Computed values

rocksalt TiC, uniaxial strain ε = -1% along [111]
functional: hybrid DFT (HSE06)
remark: without LO-TO splitting
highest Γ-point phonon frequency: 536 cm⁻¹

MgZnPbSnS4 (P2/m, no. 10), uniaxial strain ε = +2.4% along [010]
functional: CHGNet 0.3.0 (machine-learned potential)
remark: without LO-TO splitting
highest Γ-point phonon frequency: 259 cm⁻¹